Simulation summary

Calculations on a Si dangling bond (backed by two Si and one O) near the interface of HfO2/SiO2 on Si(001) (0.5 Å into the Si from interface 4, the lower (001) face of Si against SiO2, total charge 0, reaction: Si-H + H2O → Si-OH + H2) with RPBE + transition-state theory with a kT/h prefactor (remark: one path at one site in one model; more than one step, with one saddle converged; not checked against measurements) yield a log₁₀ of the forward reaction rate (s⁻¹) including zero-point energy at 125 °C of -13.8 and a log₁₀ of the forward reaction rate (s⁻¹) including zero-point energy at 400 °C of -2.7.
With HSE06 + transition-state theory with a kT/h prefactor, we obtain for an O vacancy near the interface of amorphous SiO2 on amorphous InGaZnO4 (0.7 Å into the amorphous InGaZnO4 from interface 2, total charge +1, reaction: H in the O vacancy → the vacancy + H on a nearby anion) (remark: one path at one site in one model; the reactants have a lower arrangement; not checked against measurements) a log₁₀ of the forward reaction rate (s⁻¹) including zero-point energy at 125 °C of -3.1 and a log₁₀ of the forward reaction rate (s⁻¹) including zero-point energy at 400 °C of 3.7.
With HSE06 + transition-state theory with a kT/h prefactor, we obtain for near-interface oxygen vacancy in a-HfO2/a-In2O3 (0.6 Å into the amorphous In2O3 from interface 1, total charge 0, reaction: the O vacancy + H2 → 2 H on its cations) (remark: one path at one site in one model; not checked against measurements) a log₁₀ of the forward reaction rate (s⁻¹) including zero-point energy at 125 °C of -0.1, a log₁₀ of the forward reaction rate (s⁻¹) including zero-point energy at 400 °C of 5.4, a log10 of the backward rate constant in s⁻¹, including ZPE correction, at 125 °C of -0.2 and a log10 of the backward rate constant in s⁻¹, including ZPE correction, at 400 °C of 5.4.
Calculations on a Si dangling bond (backed by two Si and one Ge, a centre of the Pb family) near the interface of SiO2 on Si0.75Ge0.25(001) strained to Si (0.9 Å into the Si0.75Ge0.25 from interface 1, total charge 0, reaction: Si• + H2O → Si-OH + H) with r²SCAN + transition-state theory with a kT/h prefactor (remark: one path at one site in one model; the released atom ends up bonded, not free; not checked against measurements) yield a log₁₀ of the forward reaction rate (s⁻¹) including zero-point energy at 125 °C of 2.9 and a log₁₀ of the forward reaction rate (s⁻¹) including zero-point energy at 400 °C of 7.2.
Calculations on an O dangling bond with three Hf back bonds close to the interface of amorphous HfO2 on monolayer MoS2 (1.8 Å into the amorphous HfO2 from interface 1, total charge 0, reaction: O-H + H′2 → O-H′ + HH′) with HISS + transition-state theory with a kT/h prefactor (remark: one path at one site in one model; not checked against measurements) yield a log₁₀ of the forward reaction rate (s⁻¹) including zero-point energy at 125 °C of 0.5, a log₁₀ of the forward reaction rate (s⁻¹) including zero-point energy at 400 °C of 5.8, a log10 of the backward rate constant in s⁻¹, including ZPE correction, at 125 °C of 2.1 and a log10 of the backward rate constant in s⁻¹, including ZPE correction, at 400 °C of 6.7.
With HISS + transition-state theory with a kT/h prefactor, we obtain for an N-Si2 dangling bond near the polar Al0.25Ga0.75N/Si3N4 interfaces (2.7 Å into the amorphous Si3N4 from interface 1, the metal face, (0001), of Al0.25Ga0.75N against Si3N4, total charge 0, reaction: N-H → bare N + H on a nearby anion) (remark: one path at one site in one model; not checked against measurements) a log₁₀ of the forward reaction rate (s⁻¹) including zero-point energy at 125 °C of 0.1, a log₁₀ of the forward reaction rate (s⁻¹) including zero-point energy at 400 °C of 5.6, a log10 of the backward rate constant in s⁻¹, including ZPE correction, at 125 °C of 10.7 and a log10 of the backward rate constant in s⁻¹, including ZPE correction, at 400 °C of 11.8.
Calculations on Si dangling bond with two N and one O back bonds near the Si(001)/Si4O5N2 interface (4.1 Å into the amorphous Si4O5N2 from interface 1, total charge 0, reaction: Si-H + H′2 → Si-H′ + HH′) with HSE06 + transition-state theory with a kT/h prefactor (remark: one path at one site in one model; not checked against measurements) yield a log₁₀ of the forward reaction rate (s⁻¹) including zero-point energy at 125 °C of -11.6, a log₁₀ of the forward reaction rate (s⁻¹) including zero-point energy at 400 °C of -1.3, a log10 of the backward rate constant in s⁻¹, including ZPE correction, at 125 °C of -25.6 and a log10 of the backward rate constant in s⁻¹, including ZPE correction, at 400 °C of -9.6.
Calculations on a Ge_2Si≡Ge• centre near the interface of SiO2 on relaxed Si0.25Ge0.75(001) (0.5 Å into the Si0.25Ge0.75 from interface 2, total charge +1, reaction: Ge-H + H in a bond of the channel → bare Ge + H2) with HSE06 + transition-state theory with a kT/h prefactor (remark: one path at one site in one model; this method missed its lab check) yield a log₁₀ of the forward reaction rate (s⁻¹) including zero-point energy at 125 °C of -3.8, a log₁₀ of the forward reaction rate (s⁻¹) including zero-point energy at 400 °C of 3.3, a log10 of the backward rate constant in s⁻¹, including ZPE correction, at 125 °C of 4.8 and a log10 of the backward rate constant in s⁻¹, including ZPE correction, at 400 °C of 8.3.
With LC-ωPBE + transition-state theory with a kT/h prefactor, we obtain for a C dangling bond with three Si back bonds near the interface of SiO2 on 4H-SiC{0001} polar faces (0.8 Å into the 4H-SiC from interface 2, the C face, (000-1), of 4H-SiC against SiO2, total charge 0, reaction: C• + HF → C-F + H) (remark: one path at one site in one model; not checked against measurements) a log₁₀ of the forward reaction rate (s⁻¹) including zero-point energy at 125 °C of -20.3, a log₁₀ of the forward reaction rate (s⁻¹) including zero-point energy at 400 °C of -6.5, a log10 of the backward rate constant in s⁻¹, including ZPE correction, at 125 °C of -4.3 and a log10 of the backward rate constant in s⁻¹, including ZPE correction, at 400 °C of 2.9.
With HISS + transition-state theory with a kT/h prefactor, we obtain for a Si dangling bond (backed by two Ge and one Si) near the interface of HfO2/SiO2 on Si0.75Ge0.25(001) strained to Si (0.6 Å into the Si0.75Ge0.25 from interface 4, the lower (001) face of Si0.75Ge0.25 against SiO2, total charge 0, reaction: Si-F + H2O → Si-OH + HF) (remark: one path at one site in one model; not checked against measurements) a log₁₀ of the forward reaction rate (s⁻¹) including zero-point energy at 125 °C of -8.2, a log₁₀ of the forward reaction rate (s⁻¹) including zero-point energy at 400 °C of 0.7, a log10 of the backward rate constant in s⁻¹, including ZPE correction, at 125 °C of -4.3 and a log10 of the backward rate constant in s⁻¹, including ZPE correction, at 400 °C of 3.0.
With HISS + transition-state theory with a kT/h prefactor, we obtain for host O atom near the interface of a-HfO2 on a-InGaZn4O7 (0.1 Å into the amorphous InGaZn4O7 from interface 2, total charge +1, reaction: O-H → H on another O, sought towards the channel's middle) (remark: one path at one site in one model; not checked against measurements) a log₁₀ of the forward reaction rate (s⁻¹) including zero-point energy at 125 °C of 8.5, a log₁₀ of the forward reaction rate (s⁻¹) including zero-point energy at 400 °C of 10.5, a log10 of the backward rate constant in s⁻¹, including ZPE correction, at 125 °C of 7.4 and a log10 of the backward rate constant in s⁻¹, including ZPE correction, at 400 °C of 9.9.
Calculations on an O vacancy near the interface of amorphous Al2O3 on single-layer MoS2 (1.5 Å into the amorphous Al2O3 from interface 1, total charge +1, reaction: H in the O vacancy → the vacancy + H on a nearby anion) with r²SCAN+rVV10 + transition-state theory with a kT/h prefactor (remark: one path at one site in one model; not checked against measurements) yield a log₁₀ of the forward reaction rate (s⁻¹) including zero-point energy at 125 °C of -18.8, a log₁₀ of the forward reaction rate (s⁻¹) including zero-point energy at 400 °C of -5.6, a log10 of the backward rate constant in s⁻¹, including ZPE correction, at 125 °C of -1.6 and a log10 of the backward rate constant in s⁻¹, including ZPE correction, at 400 °C of 4.6.
Calculations on a germanium dangling bond back-bonded to three germanium atoms near the interface of HfO2 with Ge(001) (0.7 Å into the Ge from interface 2, the lower (001) face of Ge against HfO2, total charge +1, reaction: Ge-H + H in a bond of the channel → bare Ge + H2) with HISS + transition-state theory with a kT/h prefactor (remark: one path at one site in one model; an end point may not be fully relaxed; may include a change elsewhere in the stack; more than one step, with one saddle converged; the reactants have a lower arrangement; not checked against measurements) yield a log₁₀ of the forward reaction rate (s⁻¹) including zero-point energy at 125 °C of 2.2 and a log₁₀ of the forward reaction rate (s⁻¹) including zero-point energy at 400 °C of 6.8.
With HISS + transition-state theory with a kT/h prefactor, we obtain for a regular O atom near the interface of amorphous Al2O3 on amorphous InGa3Zn2O8 (0.7 Å into the amorphous Al2O3 from interface 1, total charge +1, reaction: O-H → H on another O, sought towards the channel's middle) (remark: one path at one site in one model; the reactants have a lower arrangement; not checked against measurements) a log₁₀ of the forward reaction rate (s⁻¹) including zero-point energy at 125 °C of 8.7 and a log₁₀ of the forward reaction rate (s⁻¹) including zero-point energy at 400 °C of 10.7.
With HSE06 + transition-state theory with a kT/h prefactor, we obtain for a germanium dangling bond back-bonded to three germanium atoms near the interface of GeO2 with Ge(001) (0.9 Å into the Ge from interface 1, total charge 0, reaction: Ge-H + H′2 → Ge-H′ + HH′) (remark: one path at one site in one model; not checked against measurements) a log₁₀ of the forward reaction rate (s⁻¹) including zero-point energy at 125 °C of -22.9, a log₁₀ of the forward reaction rate (s⁻¹) including zero-point energy at 400 °C of -8.1, a log10 of the backward rate constant in s⁻¹, including ZPE correction, at 125 °C of -24.0 and a log10 of the backward rate constant in s⁻¹, including ZPE correction, at 400 °C of -8.7.
Calculations on near-interface oxygen vacancy in a-HfO2/a-Al2O3 (1.9 Å into the amorphous Al2O3 from interface 1, total charge +2, reaction: H in the O vacancy + H on a nearby anion → the vacancy + H2) with HSE06 + transition-state theory with a kT/h prefactor (remark: one path at one site in one model; not checked against measurements) yield a log₁₀ of the forward reaction rate (s⁻¹) including zero-point energy at 125 °C of 7.4 and a log₁₀ of the forward reaction rate (s⁻¹) including zero-point energy at 400 °C of 9.9.